DFT results

Bi3SbTe6 (space group R-3m, no. 166), P = 4 GPa / GFN1-xTB (tight binding) / average volume per atom: 28.2 A^3/atom